DFT-HSE06 predicts that the CaLaPt₄In₂(11-20) surface [P-6m2, No. 187] (6.9 Å thick film) has a vacuum work function of 3.58 eV.